Computed values

compound, space group, case, theory, remark, result, lab value
ZnInGaO4, R3m, "vacancy on Zn's site, ordered model, charge -2, no free-carrier scattering, 1e20 defects/cm³, averaged over directions", PBEsol (partly with r2SCAN force constants) + T-matrix and Boltzmann transport, "the same calculation in r2SCAN missed its lab check on dopants that give free carriers; the defect's scattering is probably a little low; the real, disordered material conducts heat much less well; a lower structure may have been missed; this charge state may not be the stable one", κ_L at 200 K 26.9 W/m-K; κ_L at 400 K 13.0 W/m-K; κ_L at 600 K 8.61 W/m-K, -
c-boron nitride, -, "P_i, charge state +3, free-carrier scattering neglected, defect concentration 1 × 10²⁰ cm⁻³", HSE06 (partly with r2SCAN force constants) + T-matrix and Boltzmann transport, "the same calculation in r2SCAN missed its lab check on dopants that give free carriers; the defect's scattering is probably a little low; from a small supercell, whose images affect the defect strongly", κ_L at 200 K 610 W/m-K; κ_L at 400 K 258 W/m-K; κ_L at 600 K 212 W/m-K, -
wurtzite aluminium nitride, "P63mc, #186", "Na_Al, defect charge -2, conc. 1E20 cm-3, w/o free-carrier scattering, directional avg.", r2SCAN + T-matrix and Boltzmann transport, this method missed its lab check on dopants that give free carriers; the defect's scattering is probably a little low, κ_L at 200 K 280 W/m-K; κ_L at 400 K 133 W/m-K; κ_L at 600 K 91.0 W/m-K, -
zinc-blende gallium(III) arsenide, -, "Cd_Ga, charge state -1, free-carrier scattering neglected, defect concentration 1 × 10²⁰ cm⁻³", HSE06 (partly with r2SCAN force constants) + T-matrix and Boltzmann transport, the same calculation in r2SCAN missed its lab check on dopants that give free carriers; the defect's scattering is probably a little low, κ_L at 200 K 41.5 W/m-K; κ_L at 400 K 22.4 W/m-K; κ_L at 600 K 15.4 W/m-K, -
4H-SiC, P63mc, "Mn on Si's site, 4H polytype, quasi-cubic (k) Si site, charge -2, 5 unpaired electrons, no free-carrier scattering, 1e20 defects/cm³, averaged over directions", PBEsol (partly with r2SCAN force constants) + T-matrix and Boltzmann transport, the same calculation in r2SCAN missed its lab check on dopants that give free carriers; the defect's scattering is probably a little low; leaves out scattering by the defect's spin or reorientation, κ_L at 200 K 351 W/m-K; κ_L at 400 K 141 W/m-K; κ_L at 600 K 94.7 W/m-K, -
zinc-blende indium(III) arsenide, -, "Sn_In, charge state +1, free-carrier scattering neglected, defect concentration 1 × 10²⁰ cm⁻³", HSE06 (partly with r2SCAN force constants) + T-matrix and Boltzmann transport, the same calculation in r2SCAN missed its lab check on dopants that give free carriers; the defect's scattering is probably a little low, κ_L at 200 K 40.5 W/m-K; κ_L at 400 K 18.0 W/m-K; κ_L at 600 K 11.0 W/m-K, -
cubic indium sesquioxide, -, "Fe_In, S6-symmetric In site, charge +2, 3 unpaired electrons, no free-carrier scattering, 1e20 defects/cm³", r2SCAN + T-matrix and Boltzmann transport, this method missed its lab check on dopants that give free carriers; the defect's scattering is probably a little low; leaves out scattering by the defect's spin or reorientation; the change in the bonds probably reaches beyond the atoms calculated, κ_L at 200 K 19.5 W/m-K; κ_L at 400 K 8.92 W/m-K; κ_L at 600 K 6.03 W/m-K, -
magnesia (MgO), "Fm-3m, #225", "N_O, defect conc. 1E20/cm3, q = +1, 2 unpaired e⁻, excl. free-carrier scattering", HSE06 (partly with r2SCAN force constants) + T-matrix and Boltzmann transport, the same calculation in r2SCAN missed its lab check on dopants that give free carriers; the defect's scattering is probably a little low; leaves out scattering by the defect's spin or reorientation, κ_L at 200 K 59.9 W/m-K; κ_L at 400 K 32.1 W/m-K; κ_L at 600 K 21.3 W/m-K, -
carbon (C), "Fd-3m, #227", "substitutional vanadium, defect charge +1, V in a relaxed off-site position, scattering by free carriers excluded, 1e20 defects per cm³", HSE06 (partly with r2SCAN force constants) + T-matrix and Boltzmann transport, "the same calculation in r2SCAN missed its lab check on dopants that give free carriers; from a small supercell, whose images affect the defect strongly", κ_L at 200 K 1220 W/m-K; κ_L at 400 K 506 W/m-K; κ_L at 600 K 421 W/m-K, -
alpha-gallia, -, "P_Ga, defect charge +2, conc. 1E20 cm-3, w/o free-carrier scattering, directional avg.", PBEsol (partly with r2SCAN force constants) + T-matrix and Boltzmann transport, the same calculation in r2SCAN missed its lab check on dopants that give free carriers; the defect's scattering is probably a little low, κ_L at 200 K 22.9 W/m-K; κ_L at 400 K 10.3 W/m-K; κ_L at 600 K 6.81 W/m-K, -
cubic boron monoarsenide, -, "Sn_B, charge state +1, free-carrier scattering neglected, defect concentration 1 × 10²⁰ cm⁻³", HSE06 (partly with r2SCAN force constants) + T-matrix and Boltzmann transport, "the same calculation in r2SCAN missed its lab check on dopants that give free carriers; from a small supercell, whose images affect the defect strongly", κ_L at 200 K 185 W/m-K; κ_L at 400 K 126 W/m-K; κ_L at 600 K 102 W/m-K, -
zinc-blende GeSi, -, "Ru_Ge, modeled as ordered, uncharged defects at 1E20/cm³", HSE06 (partly with r2SCAN force constants) + T-matrix and Boltzmann transport, "the same calculation in r2SCAN missed its lab check; from a small supercell, whose images affect the defect strongly; the real, disordered material conducts heat much less well", κ_L at 200 K 119 W/m-K; κ_L at 400 K 64.3 W/m-K; κ_L at 600 K 45.6 W/m-K, -
wurtzite zinc(II) oxide, -, "Nb_Zn, defect charge +3, conc. 1E20 cm-3, w/o free-carrier scattering, directional avg.", r2SCAN + T-matrix and Boltzmann transport, this method missed its lab check on dopants that give free carriers; the defect's scattering is probably a little low; the change in the bonds probably reaches beyond the atoms calculated, κ_L at 200 K 32.1 W/m-K; κ_L at 400 K 18.4 W/m-K; κ_L at 600 K 12.9 W/m-K, -
zinc-blende GaP, F-43m, "vacancy on P's site, charge +3, no free-carrier scattering, 1e20 defects/cm³", HSE06 (partly with r2SCAN force constants) + T-matrix and Boltzmann transport, the same calculation in r2SCAN missed its lab check on dopants that give free carriers; the defect's scattering is probably a little low; a lower structure may have been missed; this charge state may not be the stable one, κ_L at 200 K 39.4 W/m-K; κ_L at 400 K 23.4 W/m-K; κ_L at 600 K 17.4 W/m-K, -
zinc-blende BP, F-43m, "vacancy on B's site, charge -3, no free-carrier scattering, 1e20 defects/cm³", HSE06 (partly with r2SCAN force constants) + T-matrix and Boltzmann transport, "the same calculation in r2SCAN missed its lab check on dopants that give free carriers; from a small supercell, whose images affect the defect strongly; a lower structure may have been missed; this charge state may not be the stable one", κ_L at 200 K 295 W/m-K; κ_L at 400 K 140 W/m-K; κ_L at 600 K 101 W/m-K, -
tetragonal germanium oxide, -, "Si_Ge, direction-averaged, at a neutral defect density of 1e20 cm^-3", HSE06 (partly with r2SCAN force constants) + T-matrix and Boltzmann transport, the same calculation in r2SCAN missed its lab check, κ_L at 200 K 83.4 W/m-K; κ_L at 400 K 34.4 W/m-K; κ_L at 600 K 21.9 W/m-K, -
wurtzite beryllia, "P63mc, #186", "Si_Be, direction-averaged, at a neutral defect density of 1e20 cm^-3", HSE06 (partly with r2SCAN force constants) + T-matrix and Boltzmann transport, the same calculation in r2SCAN missed its lab check, κ_L at 200 K 159 W/m-K; κ_L at 400 K 117 W/m-K; κ_L at 600 K 90.1 W/m-K, -
zinc-blende AlP, F-43m, -, r2SCAN + Boltzmann transport (3- and 4-phonon and isotope scattering), only informally compared with measurements, κ_L at 200 K 192 W/m-K; κ_L at 300 K 106 W/m-K; κ_L at 400 K 72.7 W/m-K; κ_L at 600 K 43.6 W/m-K, "thermal conductivity 0.9 W/(cm K), or 90 W/(m K) (zincblende)"